The etch step (*Ge)(*Si)Ge(OH)2 + H2O(g) + H2O(g) → (*Si)Ge(OH)3 + *GeH + H2O(g) (H2O breaking the Ge-Ge back bond, with a second H2O as the proton's relay; once the site has reacted with 1 H2O) on Si0.5Ge0.5(100)-(2×1):H (one H per dimer atom) (at the Ge that starts bonded to O at 1.79, O at 1.80, Si at 2.40 and Ge at 2.44 Å, whose 2.44 Å bond breaks, 1.22 nm² cell) was studied in transition-state theory on HSE06-D3(BJ)//r²SCAN+rVV10 with a ωB97M-V cluster correction (remark: r2SCAN+rVV10 missed its lab check on barriers; one random arrangement of the alloy), where its log10 of the rate constant of crossing the barrier in s⁻¹ (from the adsorbed state, 25 °C) equals -26.4, its log10 of the rate constant of crossing the barrier in s⁻¹ (from the adsorbed state, 250 °C) equals -10.2 and its log10 of the rate constant of crossing the barrier in s⁻¹ (from the adsorbed state, 600 °C) equals -1.5.
Within transition-state theory on HSE06-D3(BJ)//r²SCAN+rVV10, the reaction O-H* + SiMe2(OMe)2 → O-SiMe2(OMe)* + MeOH (first ligand exchange) on OH-terminated α-cristobalite SiO2(101) with 4.9 OH nm⁻² as single silanols (1.63 nm² cell) (remark: r2SCAN+rVV10 missed its lab check on barriers; a higher saddle may lie on the way) is found to have a log10 of the rate constant of crossing the barrier in s⁻¹ (from the adsorbed state, 100 °C) of -3.0, a log10 of the rate constant of crossing the barrier in s⁻¹ (from the adsorbed state, 200 °C) of 0.2, a log10 of the rate constant of crossing the barrier in s⁻¹ (from the adsorbed state, 300 °C) of 2.3 and a log10 of the rate constant of crossing the barrier in s⁻¹ (from the adsorbed state, 400 °C) of 3.7.
The reaction O-H* + SnMe4 → O-SnMe3* + CH4 (first ligand exchange) on hydroxylated rutile SnO2(110), with 4.7 terminal OH and 4.7 bridging OH per nm² (1.29 nm² cell) was studied in transition-state theory on r²SCAN+rVV10 (remark: this method missed its lab check on barriers; sensitive to the slab's thickness), where its log10 of the rate constant of crossing the barrier in s⁻¹ (from the adsorbed state, 100 °C) equals -1.8, its log10 of the rate constant of crossing the barrier in s⁻¹ (from the adsorbed state, 200 °C) equals 1.2, its log10 of the rate constant of crossing the barrier in s⁻¹ (from the adsorbed state, 300 °C) equals 3.1 and its log10 of the rate constant of crossing the barrier in s⁻¹ (from the adsorbed state, 400 °C) equals 4.5.
Within transition-state theory on rev-vdW-DF2//r²SCAN+rVV10, the reaction Ga-N-H* + Ti(NMe2)4 → Ga-N-Ti(NMe2)3* + HNMe2 (next cycle's ligand exchange; following N-H* + GaMe3 → N-GaMe2* + CH4 and then N-GaMe2* + NH3 → N-GaMe(NH2)* + CH4 and then N-GaMe(NH2)* + NH3 → N-Ga(NH2)2* + CH4; the grafted Ga is bonded to one N and one NH2 of the surface) on β-Si3N4(0001) functionalized with 6.0 NH2 and 6.0 NH per square nanometer (1.50 nm² cell) (remark: r2SCAN+rVV10 missed its lab check on barriers) is found to have a log10 of the rate constant of crossing the barrier in s⁻¹ (from the adsorbed state, 100 °C) of 4.4, a log10 of the rate constant of crossing the barrier in s⁻¹ (from the adsorbed state, 200 °C) of 6.2, a log10 of the rate constant of crossing the barrier in s⁻¹ (from the adsorbed state, 300 °C) of 7.3 and a log10 of the rate constant of crossing the barrier in s⁻¹ (from the adsorbed state, 400 °C) of 8.2.
Within transition-state theory on HSE06-D3(BJ)//r²SCAN+rVV10, the reaction NH2* → NH* + H* (decomposition of an adsorbed fragment; the group's H moves to a surface C atom that is bonded to its site) at the two atoms of one dimer (C-NH2 and bare C) on diamond(001)-2×1 with the rest of the surface covered by H (1.01 nm² cell) (remark: r2SCAN+rVV10 missed its lab check on barriers) is found to have a log10 of the rate constant of crossing the barrier in s⁻¹ (from the start of the path, 700 °C) of 5.4, a log10 of the rate constant of crossing the barrier in s⁻¹ (from the start of the path, 900 °C) of 6.7 and a log10 of the rate constant of crossing the barrier in s⁻¹ (from the start of the path, 1100 °C) of 7.7.
The etch step (*Si)2(*SiH)SiH + H2O(g) + H2O(g) → (*Si)2SiH(OH) + *SiH2 + H2O(g) (H2O breaking the Si-Si dimer bond, with a second H2O as the proton's relay) on Si(100)-(2×1) passivated with one H per dimer atom (two per dimer) (1.18 nm² cell) was studied in transition-state theory on rev-vdW-DF2//r²SCAN+rVV10 (remark: r2SCAN+rVV10 missed its lab check on barriers), where its log10 of the rate constant of crossing the barrier in s⁻¹ (from the adsorbed state, 25 °C) equals -7.7, its log10 of the rate constant of crossing the barrier in s⁻¹ (from the adsorbed state, 250 °C) equals 0.1 and its log10 of the rate constant of crossing the barrier in s⁻¹ (from the adsorbed state, 600 °C) equals 4.1.
The reaction O-H* + Ta(NMe2)5 → O-Ta(NMe2)4* + HNMe2 (first ligand exchange) on Ge(100)-(2×1), with one OH and one H on each dimer, and every OH on the same side of the row (1.28 nm² cell) was studied in transition-state theory on r²SCAN+rVV10 (remark: this method missed its lab check on barriers), where its log10 of the rate constant of crossing the barrier in s⁻¹ (from the adsorbed state, 100 °C) equals 11.8, its log10 of the rate constant of crossing the barrier in s⁻¹ (from the adsorbed state, 200 °C) equals 11.9, its log10 of the rate constant of crossing the barrier in s⁻¹ (from the adsorbed state, 300 °C) equals 12.0 and its log10 of the rate constant of crossing the barrier in s⁻¹ (from the adsorbed state, 400 °C) equals 12.0.
The reaction Sn (adatom) + Si (top layer) → Sn (top layer) + Si (adatom) (an adatom's exchange into the top layer) on clean Si0.5Ge0.5(001)-2×1, strained to the lattice of Si (−2.0%) (2.36 nm² cell) was studied in transition-state theory on RPBE//r²SCAN+rVV10 (remark: not checked against measurements; a structure isn't fully relaxed; one random arrangement of the alloy), where its log10 of the rate constant of crossing the barrier in s⁻¹ (400 °C) equals 1.4, its log10 of the rate constant of crossing the barrier in s⁻¹ (600 °C) equals 4.0, its log10 of the rate constant of crossing the barrier in s⁻¹ (800 °C) equals 5.6 and its log10 of the rate constant of crossing the barrier in s⁻¹ (1000 °C) equals 6.8.
The reaction O-InCl2* + H2O → O-InCl(OH)* + HCl (co-reactant's ligand exchange; following O-H* + InCl3 → O-InCl2* + HCl; the grafted In is bonded to one O and two OH of the surface) on hydroxylated β-Ga2O3 substrate, (010) face, OH site density 5.8 nm^-2 (terminal) and 5.8 nm^-2 (bridging) (1.37 nm² cell) was studied in transition-state theory on HSE06-D3(BJ)//r²SCAN+rVV10 (remark: r2SCAN+rVV10 missed its lab check on barriers; the barrier may be largely the molecule's release from another site; the products lie above the transition state), where its log10 of the rate constant of crossing the barrier in s⁻¹ (from the adsorbed state, 300 °C) equals 3.4 and its log10 of the rate constant of crossing the barrier in s⁻¹ (from the adsorbed state, 400 °C) equals 4.8.
The reaction O-H* + CoCp2 → O-Co(C5H5)* + CpH (first ligand exchange) on hydroxylated monoclinic HfO2(-111), with 2.3 terminal OH and 2.3 bridging OH per nm² (1.31 nm² cell) was studied in transition-state theory on r²SCAN+rVV10 (remark: this method missed its lab check on barriers; a higher saddle may lie on the way; a spin crossing wasn't calculated; the barrier may be largely the molecule's release from another site), where its log10 of the rate constant of crossing the barrier in s⁻¹ (from the adsorbed state, 100 °C) equals -1.6, its log10 of the rate constant of crossing the barrier in s⁻¹ (from the adsorbed state, 200 °C) equals 1.6, its log10 of the rate constant of crossing the barrier in s⁻¹ (from the adsorbed state, 300 °C) equals 3.7 and its log10 of the rate constant of crossing the barrier in s⁻¹ (from the adsorbed state, 400 °C) equals 5.1.
Within transition-state theory on HSE06-D3(BJ)//r²SCAN+rVV10, the etch step (*N)(*O)2SiF + HCl(g) → (*N)(*O)SiClF + *OH (HCl breaking the Si-O back bond) on a-Si2N2O slab carrying 1.7 NH2, 3.4 OH and 3.4 NH per nm² of surface (at the Si that starts bonded to F at 1.59, O at 1.62, O at 1.62 and N at 1.70 Å, whose 1.62 Å bond breaks, 1.18 nm² cell) (remark: r2SCAN+rVV10 missed its lab check on barriers; a proton is already shared or passed in the adsorbed state; its edge-sharing tetrahedra may be unusually reactive; one patch of a glass that a learned potential made; one site of one small amorphous model; the surface is metastable, as it has a lower form) is found to have a log10 of the rate constant of crossing the barrier in s⁻¹ (from the adsorbed state, 25 °C) of -9.0, a log10 of the rate constant of crossing the barrier in s⁻¹ (from the adsorbed state, 250 °C) of 0.3 and a log10 of the rate constant of crossing the barrier in s⁻¹ (from the adsorbed state, 600 °C) of 5.4.
Within transition-state theory on rev-vdW-DF2//r²SCAN+rVV10, the reaction PH2* + H* → PH* + H2(g) (elimination from an adsorbed fragment; the group's H leaves with the other site's H) at a threefold atom at the trench's edge and the dimer atom that it bears (Ga-PH2 and As-H) on otherwise clean GaAs(001)-β2(2×4) (2.55 nm² cell) (remark: not checked against measurements) is found to have a log10 of the rate constant of crossing the barrier in s⁻¹ (400 °C) of -0.7, a log10 of the rate constant of crossing the barrier in s⁻¹ (550 °C) of 1.7 and a log10 of the rate constant of crossing the barrier in s⁻¹ (700 °C) of 3.5.